| formula | space group | case | theory | remark | ω<sub>max</sub>(Γ) [1/cm] |
|---|---|---|---|---|---|
| Ga<sub>2</sub>AlSbAs<sub>2</sub> | Cm, #8 | - | DFT (r2SCAN) | without LO-TO splitting | 354 |
| W<sub>2</sub>TiMoSe<sub>8</sub> | Pmm2, #25 | shear strain of +1.5% between the [010] and [100] directions | r²SCAN+rVV10 | without LO-TO splitting | 333 |